Formula; Space group; Case; Functional; Result
ordered Cd0.2Zn0.8Se0.7S0.1Te0.2; C2, No. 5; -; LDA; hole mass (harmonic mean over directions) 0.539 m_e
PbCdRb2; Cmcm, No. 63; neutral rubidium vacancy (V(Rb)), relative to the pure elements, supercell of 32 atoms; r2SCAN; formation energy 1.13 eV
Al3NiTe4Br4; P1; -; rev-vdW-DF2; formation energy -0.68 eV per atom
VTiHfSe6; -; neutral selenium vacancy (Vac(Se)) (next to 2 Ti and 1 V) in a sheet, 27-atom host supercell; PBEsol; work function 5.12 eV